r²SCAN predicts that B2 LiAl has a formation energy of -0.1 eV/atom. When LiAl (Fd-3m) is measured, the formation enthalpy is -13 kcal/mol (298 K).